Sn2GeSiO8 (space group Pm) (+3% biaxial strain in the (001) plane) was studied in PBEsol, where its theoretical lowest direct bandgap equals 1.167 eV.